First-principles data

formula & space group & observed & theory & refractive index n & birefringence Δn \\
\hline
CdSr₂TeO₆ & P2₁/c, #14 & - & r2SCAN, of the electrons alone, at long wavelengths & 1.959 & 0.008 \\
quartz (silicon dioxide) & P3₂21, #154 & refractive index = 1.5418 (quartz, at 656.3 nm, 293 K), size of the birefringence = 0.0088 (quartz, single crystal, at 1000 nm) & r2SCAN, of the electrons alone, at long wavelengths & 1.556 & 0.010 \\
Ni2SiO4 & Fd-3m & Ni2SiO4 (orthorhombic, Pnma): refractive index = 2.019 (at 589 nm, greatest principal value) & HSE06, on the structure from r2SCAN+U, of the electrons alone, at long wavelengths & 1.950 & 0.000 \\